Simulation summary

Calculations on InScN2 (P3m1) with GGA-PBEsol yield a static εr of 13.
Calculations on Na5Cl4Br (R-3m) (-2.25% biaxial strain in the (0001) plane, other dimensions held) with PBEsol0 yield a calculated minimum direct band gap of 6.216 eV.
Calculations on HfSiC2 (P63mc) with GGA-PBE yield a V/N of 13 Å^3/atom.
Calculations on SnGeS2 (Cmc21) with rev-vdW-DF2 yield a harmonic mean of the directional hole effective masses of 0.351 mₑ.
With HSE06@PBE, we obtain for SnWO5 (I4mm) a calculated energy gap of 3.9 eV.
Calculations on Sr2SBr2 (Ibam) with MACE-MPA-0 (machine-learned potential) yield a lowest q = 0 optical phonon frequency ν_opt (minus sign if imaginary) of -29.13 cm^-1.
With PBE+D3(BJ), we obtain for β-GaSe (P63/mmc) (+2.4% biaxial strain in the (0001) plane, other dimensions held) a lowest q = 0 optical phonon frequency ν_opt (minus sign if imaginary) of 10.97 cm^-1.
With GGA-PBEsol, we obtain for Ge3Si3N8 (Pm) a harmonic mean of the directional hole effective masses of 1.279 mₑ.